DFT results

the aqueous cleavage of the Ge-Si bond of Ge(OSiH3)3-SiH3 (a cluster model of SiGe under its native oxide) by HF2⁻, 3 further explicit waters, etchant at 1 mol/L, associative path
functional: ωB97M-V/SMD//B3LYP-D4
remark: this method missed its lab check; B3LYP-D4 and ωB97M-V disagree, so the saddle may be misplaced; ωB97M-V's barriers for Ge and SiGe are far above those from measured etch rates
in vacuo electronic energy contribution to the free energy of activation at 25 °C: 42.2 kJ mol⁻¹
continuum solvation correction ΔΔG_solv to the free-energy barrier at 25 °C: 50.3 kJ mol⁻¹
zero-point energy contribution to the Gibbs free energy of activation at 25 °C: 9.1 kJ mol⁻¹
thermal enthalpy contribution to ΔG‡ at 25 °C: -3.9 kJ mol⁻¹
entropic contribution (−TΔS‡) to the Gibbs free energy of activation at 25 °C: 67.0 kJ mol⁻¹